First-principles data

* NaSbP2S6 (space group P21), hole carriers: HSE06 + spin-orbit coupling thermopower S with 1e+18 carriers/cm³ at 900 K 774 μV K⁻¹, thermopower S with 1e+19 carriers/cm³ at 900 K 576 μV K⁻¹, thermopower S with 1e+20 carriers/cm³ at 900 K 379 μV K⁻¹, thermopower S with 1e+21 carriers/cm³ at 900 K 189 μV K⁻¹
* Ba2CaWO6 (barium calcium tungsten oxide) (space group I4/m), electron carriers: HSE06 + spin-orbit coupling thermopower S with 1e+18 carriers/cm³ at 900 K -740 μV K⁻¹, thermopower S with 1e+19 carriers/cm³ at 900 K -542 μV K⁻¹, thermopower S with 1e+20 carriers/cm³ at 900 K -345 μV K⁻¹, thermopower S with 1e+21 carriers/cm³ at 900 K -161 μV K⁻¹
* SnGeO4 (space group Cmmm), electron carriers: r²SCAN + spin-orbit coupling thermopower S with 1e+18 carriers/cm³ at 900 K -448 μV K⁻¹, thermopower S with 1e+19 carriers/cm³ at 900 K -255 μV K⁻¹, thermopower S with 1e+20 carriers/cm³ at 900 K -96 μV K⁻¹
* InZnAsSe (space group R3m), hole carriers: r²SCAN + spin-orbit coupling (remark: The undoped crystal's own electrons and holes change the coefficient by 10 μV/K or more up to 10¹⁹ per cm³ at 900 K, and the second set's often at heavier doping and lower temperature too. Those values hang on the gap, and on giving electrons and holes the same relaxation time. r2SCAN usually makes a gap too narrow. HSE06 gives these bands a gap of 0.90 eV) thermopower S with 1e+18 carriers/cm³ at 900 K 137 μV K⁻¹, thermopower S with 1e+19 carriers/cm³ at 900 K 392 μV K⁻¹, thermopower S with 1e+20 carriers/cm³ at 900 K 227 μV K⁻¹, thermopower S with 1e+21 carriers/cm³ at 900 K 96 μV K⁻¹
* BaCaAlF7 (space group P2/c), holes: r²SCAN + spin-orbit coupling (remark: The holes are so heavy that they may hop rather than move in bands, which the calculation assumes) thermopower S with 1e+18 carriers/cm³ at 900 K 840 μV K⁻¹, thermopower S with 1e+19 carriers/cm³ at 900 K 643 μV K⁻¹, thermopower S with 1e+20 carriers/cm³ at 900 K 445 μV K⁻¹, thermopower S with 1e+21 carriers/cm³ at 900 K 254 μV K⁻¹
* tetragonal CsAuCl3 perovskite (space group I4/mmm), electrons: r²SCAN + spin-orbit coupling (remark: The undoped crystal's own electrons and holes change the coefficient by 10 μV/K or more up to 10¹⁸ per cm³ at 600 K and up to 10¹⁹ at 900 K, and the second set's often at heavier doping and lower temperature too. Those values hang on the gap, and on giving electrons and holes the same relaxation time. r2SCAN usually makes a gap too narrow. HSE06 gives these bands a gap of 0.94 eV) thermopower S with 1e+18 carriers/cm³ at 900 K -70 μV K⁻¹, thermopower S with 1e+19 carriers/cm³ at 900 K -252 μV K⁻¹, thermopower S with 1e+20 carriers/cm³ at 900 K -223 μV K⁻¹, thermopower S with 1e+21 carriers/cm³ at 900 K -59 μV K⁻¹
* MgIn2Te4 (magnesium indium telluride) (space group I-4), hole carriers: r²SCAN + spin-orbit coupling thermopower S with 1e+18 carriers/cm³ at 900 K 660 μV K⁻¹, thermopower S with 1e+19 carriers/cm³ at 900 K 462 μV K⁻¹, thermopower S with 1e+20 carriers/cm³ at 900 K 269 μV K⁻¹, thermopower S with 1e+21 carriers/cm³ at 900 K 108 μV K⁻¹
* Ca2Sn (dicalcium stannide) (space group Pnma), hole carriers: HSE06 + spin-orbit coupling thermopower S with 1e+18 carriers/cm³ at 900 K -29 μV K⁻¹, thermopower S with 1e+19 carriers/cm³ at 900 K 145 μV K⁻¹, thermopower S with 1e+20 carriers/cm³ at 900 K 162 μV K⁻¹, thermopower S with 1e+21 carriers/cm³ at 900 K 47 μV K⁻¹
* zircon-type dysprosium orthovanadate, electron carriers: HSE06 thermopower S with 1e+18 carriers/cm³ at 900 K -652 μV K⁻¹, thermopower S with 1e+19 carriers/cm³ at 900 K -454 μV K⁻¹, thermopower S with 1e+20 carriers/cm³ at 900 K -260 μV K⁻¹, thermopower S with 1e+21 carriers/cm³ at 900 K -98 μV K⁻¹
* Sr2MgMoO6 (strontium magnesium molybdenum oxide) (space group I4/m), electron carriers: HSE06 + spin-orbit coupling thermopower S with 1e+18 carriers/cm³ at 900 K -786 μV K⁻¹, thermopower S with 1e+19 carriers/cm³ at 900 K -587 μV K⁻¹, thermopower S with 1e+20 carriers/cm³ at 900 K -390 μV K⁻¹, thermopower S with 1e+21 carriers/cm³ at 900 K -198 μV K⁻¹
* RbAlN4H8 (space group P4/n), electron carriers: r²SCAN + spin-orbit coupling thermopower S with 1e+18 carriers/cm³ at 900 K -528 μV K⁻¹, thermopower S with 1e+19 carriers/cm³ at 900 K -332 μV K⁻¹, thermopower S with 1e+20 carriers/cm³ at 900 K -151 μV K⁻¹
* WO3 (space group Pbcm), electrons: HSE06 + spin-orbit coupling thermopower S with 1e+18 carriers/cm³ at 900 K -638 μV K⁻¹, thermopower S with 1e+19 carriers/cm³ at 900 K -440 μV K⁻¹, thermopower S with 1e+20 carriers/cm³ at 900 K -243 μV K⁻¹, thermopower S with 1e+21 carriers/cm³ at 900 K -72 μV K⁻¹